Simulation summary

PbSnSb2O4ICl in Amm2, 1/1 superlattice
functional: r2SCAN
directional harmonic mean hole mass ⟨1/mh*⟩⁻¹: 1.268 m_e